* pristine Cu(100), ordered monolayer of the thiol C4H10S (R-SH → RS* + ½ H2, R = butyl), surface density 4.51 molecules per nm², 2 in each cell: r²SCAN+rVV10 on rev-vdW-DF2 geometries (remark: not checked against measurements) work function of the uncoated surface 4.65 eV
* a-In–Ga–Zn–O with cation ratio In:Ga:Zn = 1:2:1, O atom (neighbours Zn at 1.87 Å (which has 3 O), Ga at 1.88 Å (5 O), Zn at 2.09 Å (4 O), In at 2.36 Å (6 O); 2.41 Å from the defect) at an O vacancy (charge +2; the missing O was bonded to 1 Ga and 3 Zn; nearest metals Zn at 2.2 Å, Zn at 2.4 Å, Ga at 2.7 Å, Zn at 2.9 Å and In at 3.5 Å): LAK on r²SCAN geometries (remark: such values missed their lab check; a learned potential made the glass; the sign means little, as η is near 1) quadrupole coupling C_Q of ¹⁷O -3.13 MHz, field-gradient asymmetry η 0.94
* cubic MgO (#225): PBEsol (remark: this method missed its lab check) calculated band gap 4.7 eV; vs measured: band gap 7.8 eV (direct)
* gas-phase electron-impact dissociative ionization MgF(OH) + e⁻ → OH⁺ + MgF + 2e⁻: r²SCAN-D4//ωB97X-D3(BJ) (remark: not checked against measurements) thermochemical threshold energy at 0 K 17.43 eV
* Ge replacing Ga, plus added H, near the interface of an amorphous HfO2 layer on amorphous InGa3Zn2O8, 3.3 Å into the a-InGa3Zn2O8 from interface 1: r2SCAN (remark: one site in one model; includes a wider rearrangement of the stack; not checked against measurements) binding energy (positive if bound) relative to a free H atom (Fermi level at the VBM of amorphous InGa3Zn2O8) 4.75 eV, binding energy (positive if bound) relative to a free H atom (Fermi level at mid-gap of amorphous InGa3Zn2O8) 3.90 eV, binding energy (positive if bound) relative to a free H atom (Fermi level at the CBM of amorphous InGa3Zn2O8) 3.04 eV
* amorphous In-Ga-Zn oxide (In:Ga:Zn = 5:1:3), O atom (bonded to 3 In; 2.99 Å from the defect) at an O vacancy holding one H (charge -1; as H on metal; the missing O was bonded to 1 Ga and 2 Zn; nearest metals Zn at 2.0 Å, Zn at 2.0 Å, Ga at 2.1 Å, In at 2.6 Å and Ga at 3.3 Å): HSE06 on r²SCAN geometries (remark: such values missed their lab check; a learned potential made the glass; metals trap two of the electrons, and in HSE06 such forms are almost never as stable as charge +1) quadrupole coupling C_Q of ¹⁷O 5.81 MHz
* alpha-SnO, argon at an interstitial site (Ar_i): r²SCAN+rVV10 with HSE06 band edges (remark: a lower state may be missing; this method missed its lab check) only stable charge 0.00 e
* the gas-phase dissociative ionization e⁻ + SiH3(NHtBu) → SiH2(NHtBu) + H⁺ + 2 e⁻: CCSD(T)//ωB97X-D3(BJ) (remark: not checked against measurements) thermochemical threshold energy at 0 K 17.43 eV
* a-HfO2 slab with 6.7 surface OH per nm², dimethylbis(methylcyclopentadienyl)hafnium adsorbed on a full inhibitor layer of butanethiol (bound by BuSH + OH* → C4H9S* + H2O; 3.3 per nm²), 1.19 nm² supercell: HSE06-D3(BJ)//r²SCAN+rVV10 (remark: not checked against measurements; one patch of a glass that a learned potential made) molecular adsorption energy (negative if bound) -0.85 eV
* rutile TiO2 with 1 Ti replaced by Sn in a supercell of 8 formula units, commensurately strained (110) thin film on MoO2, film space group Cm, ideal rutile frame with b ≥ a: r²SCAN+rVV10 (remark: not checked against measurements; undoped rutile TiO2 comes out much too soft; includes local shifts around the defects) mean polar displacement of Ti along a 0.030 Å, mean polar displacement of Ti along b 0.030 Å, mean polar displacement of Ti along c 0.001 Å
* a-Ta2O5 slab with 4.7 surface OH per nm², reaction O-H* + Hf(OiPr)4 → O-Hf(OiPr)3* + iPrOH (Hf(OiPr)4 = tetraisopropoxohafnium), 1.27 nm² periodic slab, gas held at 10 Pa: transition-state theory on optB88-vdW//r²SCAN+rVV10 (remark: not checked against measurements; an upper limit; one patch of a glass that a learned potential made; the path is probably at a poor site; the slab has a lower form) Arrhenius activation energy of desorption of the gaseous product (250 °C) 0.58 eV, log10 of the rate constant of desorption of the gaseous product in s⁻¹ (250 °C) 11.5
* one Zr atom on substrate-free monolayer 1H-MoS2 with one vacant Mo site, adatom binding site, substrate supercell of 80 atoms: r²SCAN+rVV10 highest filled level relative to the vacuum (on the atom's side) -6.06 eV, lowest empty level relative to the vacuum (on the atom's side) -5.79 eV
* bare GaAs(110), Si atom (in C3H9Si; bonded to 3 C, and to As of the surface) of the adsorbed product of the step SiMe3(NMe2) → SiMe3* + NMe2*, coverage 0.74 per nm²: PBEsol ΔSCF on r²SCAN+rVV10 geometries (remark: not checked against measurements; the product may have lower forms) core-level Si 2p3/2 binding-energy shift (relative to Si bonded to N and 3 C in gaseous SiMe3(NMe2)) -0.71 eV
* clean silicon (111) surface with a 2×2 array of adatoms, reaction B2H6(g) → BH3* + BH3(g) (dissociative adsorption; one BH3 stays on the Si rest atom) at an adatom and the nearest rest atom (bare Si and bare Si), 1.54 nm² surface cell: HSE06-D3(BJ)//r²SCAN+rVV10 (remark: not checked against measurements) adsorption energy before reaction (negative if bound) -0.37 eV, reaction energy (from the separated reactants to the separated products) 0.57 eV
* two-atom system of uncharged Ga and Y in free space, lowest-energy state found, with respect to the isolated atoms: scalar-relativistic Hartree-Fock (remark: not checked against measurements) interaction energy (0.7 Å apart) 589.2 eV, interaction energy (0.8 Å apart) 347.7 eV, interaction energy (0.9 Å apart) 218.1 eV, interaction energy (1 Å apart) 142.9 eV, interaction energy (1.1 Å apart) 95.86 eV, interaction energy (1.2 Å apart) 64.86 eV
* tetragonal (P42/nmc) phase of Hf0.5Zr0.5O2 doped with Mg on 3.12% of cation sites, with 1.56% of the O sites vacant for charge compensation, epitaxial constraint: polar phase (111), biaxial strain +1%, orientation of lowest energy for this phase, 1 SQS, Zr16Hf15MgO63: PBEsol (remark: the same calculation in r2SCAN+rVV10 missed its lab check; the tetragonal cell is distorted, and is tetragonal only on average) energy relative to the polar Pca21 film 27.1 meV per formula unit
* polar o-Hf0.5Zr0.5O2 with 18.8% of the cations replaced by Lu and 4.69% of the O sites left vacant as compensation, unstressed, disorder represented by a single Hf13Zr13Lu6O61 quasirandom cell: LDA (remark: not checked against measurements; the polar phase is strongly distorted) lattice constant a 5.178 Å, lattice constant b 5.035 Å, lattice constant c 5.071 Å
* the gas-phase ion-pair formation e⁻ + ZrH3Cl → ZrH2Cl⁺ + H⁻ + e⁻: CCSD(T)//ωB97X-D3(BJ) (remark: not checked against measurements) thermochemical threshold energy at 0 K 9.82 eV
* gaseous 1-methylcyclopentadiene (MeCpH), C atom (bonded to H and 2 C; C-C 1.35 to 1.50 Å), isolated, in vacuum: RPBE ΔSCF on r²SCAN+rVV10 geometries core-level C 1s binding energy (from the vacuum level, calibrated to one measured line) 289.68 eV, core-level C 1s binding-energy shift (relative to C bonded to 4 H in gaseous CH4) -1.16 eV
* metal-ferroelectric-metal stack of (001)-oriented Pca2_1 Hf0.5Zr0.5O2 and Co-terminated CoSi2(001) at zero bias, ordered-alloy film of 8 cation layers, fluorite-structure CoSi2 strained to the film lattice, monodomain with sharp interfaces, polarization relative to the cubic fluorite phase: r²SCAN+rVV10 (remark: not checked against measurements; the electrode is strained by up to 5.1%) out-of-plane electric field in the film (negative if it opposes the polarization) 6.8 MV/cm
* wurtzite ZnO (P63mc), F on O's site next to a vacancy of O, charge +1, atom: F with 4 Zn at 2.14 to 2.32 Å, part of the defect: PBEsol ΔSCF on r²SCAN geometries (remark: such values missed their lab check, which had only other elements) core-level F 1s binding-energy shift (relative to F on O's site at charge +1) -0.17 eV
* low-cristobalite SiO2 (101) facet terminated by single silanols at 4.9/nm², N atom (in C4H13N2Sn; bonded to 2 C and Sn; accepting an H bond from O; one of 2 alike) of the adsorbed product of the step O-Sn(NMe2)3* → O-SnH(NMe2)2* + MeN=CH2 (earlier: Sn(NMe2)4 binds at O-H and loses NMe2 as HNMe2), coverage = 0.61/nm2: r²SCAN ΔSCF on r²SCAN+rVV10 geometries (remark: not checked against measurements; the product may have lower forms) core-level N 1s binding-energy shift (relative to N bonded to 2 C and Sn in gaseous Sn(NMe2)4) 1.11 eV, initial-state part of the N 1s shift (relative to N bonded to 2 C and Sn in gaseous Sn(NMe2)4) 1.69 eV, final-state (screening) part of the N 1s shift (relative to N bonded to 2 C and Sn in gaseous Sn(NMe2)4) -0.58 eV
* [Ru(H2O)6]³⁺(aq) + C6H4NO2⁻(aq) ⇌ [Ru(C6H4NO2)(H2O)4]²⁺(aq) + 2 H2O, ligand, in any protonation state: picolinate: ωB97M-V/SMD//B3LYP-D4 with no outer waters (remark: this method missed its lab check; the method's mean absolute error on like measurements is 8.1 log units) log10 of the binding constant at 25 °C 27.1, standard Gibbs energy of reaction at 25 °C -154.5 kJ/mol
* (010)-oriented monoclinic HfO2 between two (001)-oriented TiN electrodes with O added at an areal density of 7.5 nm⁻², O atom (bonded to 1 Ti at 1.93 Å and 2 Hf at 2.04 to 2.08 Å; 2.1 Å into the monoclinic HfO2(010) from the electrode's outer plane) in a stack: PBEsol ΔSCF on r²SCAN geometries (remark: atoms' shifts narrowly missed their lab check; one small model of the interface; the oxide's binding energies are probably too high) core-level O 1s binding energy (from the Fermi level, calibrated to one measured line) 530.07 eV